DFT results

(11-20)-oriented Ga3Al2PAs4 surface (space group R3m), 4.0 Å film by SevenNet-l3i5 (machine-learned potential) → surface energy 0.52 J/m²
(11-20)-oriented TaNb2P3 surface (space group P-6m2), 8.3 Å film by DFT-PBE → surface energy 2.38 J/m²